Calculated properties

polar orthorhombic (Pca21) HfO2 with Zr on 50% of the cation sites, with the dopants filling adjacent cation planes in turn, normal to the polar phase's a axis, stress-free, Hf16Zr16O64 cell, single domain, axis 1 the long one and 3 along the polarization as counted from fluorite; DFT-PBEsol (remark: not checked against measurements); elastic constant C44: 87 GPa; elastic constant C55: 89 GPa; elastic constant C66: 128 GPa
trigonal LN, Cr$_\text{i}$; DD-RSH-CAM (remark: a lower state may be missing; less sure for a partly filled d or f shell; an unsure finite-size correction; a charge may not be stable; the guest may have taken a host atom's site; this method missed its lab check); transition level above valence band (+5/+4): 1.41 eV; transition level below conduction band (+5/+4): 4.89 eV
amorphous InGaZnO4 of low density (4.75 g/cm³), O atom (bonded to 2 In and 2 Zn; 3.20 Å from the defect) at interstitial H (charge -1; as a hydroxyl; nearest metals Zn at 2.5 Å, In at 2.6 Å, Zn at 2.6 Å, In at 3.0 Å and Zn at 3.0 Å); LAK on r2SCAN geometries (remark: such values missed their lab check; a learned potential made the glass; it may ionize in a larger cell; metals trap two of the electrons, and in HSE06 such forms are almost never as stable as charge +1); quadrupole coupling C_Q of ¹⁷O: 2.76 MHz
(001) surface of non-polar orthorhombic (Pbcn) ZrO2, bare, lowest termination found; r2SCAN+rVV10 (remark: not checked against measurements; the Pbcn crystal isn't quite a minimum); surface energy: 1.90 J/m²
solid C8H12Si (SMILES C=C[Si](C=C)(C=C)C=C), molecular crystal, space group Pbca, 8 formula units per primitive cell; PBE0-D4//rev-vdW-DF2 (remark: the same calculation in rev-vdW-DF2 missed its lab check on differences between like compounds; melting and decomposition are ignored); log10 of the vapor pressure in Pa (-75 °C): -0.4; log10 of the vapor pressure in Pa (-25 °C): 2.9; log10 of the vapor pressure in Pa (25 °C): 5.1; sublimation temperature at a vapor pressure of 1 Torr: 234 K
polar orthorhombic (Pca21) HfO$_{2}$, (111) film under 0% biaxial strain, lowest of the unconstrained polarization-reversal paths found, 32 f.u. reversed; HSE06 on r2SCAN+rVV10 geometries; calculated band gap (at the transition state): 6.2 eV
amorphous In2O3, reaction In-O + H2O → In-OH + H-O of one molecule with one In-O bond, at one 2.19 Å bond picked as typical, with the attacked In bonded to 6 O, and the leaving O to 4 In at angles of 98°, 106° and 108° to the bond; r2SCAN+rVV10 (remark: a learned potential made the glass; other bonds change too; the molecule falls apart with no barrier; the attacked bond doesn't fully break; counted from a lower form of the glass); zero-point correction to the reaction energy (from the free gas and the empty glass): 0.11 eV
the gas-phase dissociative electron attachment e⁻ + Ti(SiCl3)Cl3 → TiCl3 + SiCl3⁻; ωB97M-V//ωB97X-D3(BJ) (remark: not checked against measurements); thermochemical threshold energy at 0 K: -1.37 eV
reaction in which gaseous Ir(acac)(CO)$_{2}$ and SiH$_{2}$Cl$_{2}$ swap ligands to produce gaseous IrH(CO)$_{2}$ and SiHCl$_{2}$OC(CH$_{3}$)(CHC(CH$_{3}$)(O)), acac: acetylacetonate; r2SCAN-D4//ωB97X-D3(BJ) (remark: not checked against measurements; the saddle lies below the separated products); activation enthalpy at 298 K (from separated reactants, singlet path): 89.3 kJ/mol
gaseous InF, name: indium monofluoride; CCSD(T)//ωB97X-D3(BJ) (remark: not checked against measurements); vertical ionization energy: 10.16 eV; adiabatic ionization energy: 10.07 eV; vertical electron affinity: 0.16 eV; adiabatic electron affinity: 0.20 eV; anion vertical detachment energy: 0.24 eV
(110) surface of molybdenum with a 2×1 superstructure of oxygen in threefold hollows at half-monolayer coverage, N atom (bonded to 3 Si) of intact adsorbed trisilylamine, coverage = 0.89/nm2; RPBE ΔSCF on r2SCAN+rVV10 geometries (remark: not checked against measurements; at best metastable, as a reacted form is lower); core-level N 1s binding-energy shift (relative to N bonded to 3 Si in gaseous SiH3(NSi2H6), after adding the adsorbate-free surface's work function): -0.79 eV
diamond(111), with one H on each top C atom, band of the C-H stretch of CH bonded to three C (4 modes per cell) at the reacting site after the step C-H* + MoO2Cl2 → C-MoO2Cl* + HCl, 0.9 nm² cell; DFT-PBEsol (remark: the product may have lower forms); mean length of the stretching bonds: 1.110 Å
gaseous IrS2⁻, singlet, anion of: iridium disulfide; ωB97X-D3(BJ); Hirshfeld charge on the Ir atom: -0.26 e; Hirshfeld charge on each S atom: -0.37 e
C vacancy near the interface of SiO2 on 4H-SiC(11-20), in 4H-SiC, 5.3 Å from interface 2, site coordinated by 4 Si; DFT-HSE06 (remark: one site in one model; a metastable level; this method missed its lab check); transition level above valence band of amorphous SiO2 (-1/-2): 4.90 eV; transition level below conduction band of amorphous SiO2 (-1/-2): 2.57 eV
Si(100)-(2×1), with one NH2 and one H on each dimer, and every NH2 on the same side of the row, band of the rock of CH3 bonded to Si (the 3rd highest in wavenumber of 3 such; 2 modes per cell) at the reacting site after the step N-H* + SiMe3(NMe2) → N-SiMe3* + HNMe2, 1.2 nm² cell; DFT-PBEsol (remark: not checked against measurements; the product may have lower forms); infrared intensity (per cell, field normal to the surface): 0.1 km/mol
gas-phase reaction AsH2(tBu) + NH3 → AsH(tBu)(NH2) + H2; r2SCAN-D4//PBE0-D3(BJ) (remark: not checked against measurements; the barrier from the reactants' complex may be much higher); activation enthalpy at 298 K (one step, from separated reactants): 212.5 kJ/mol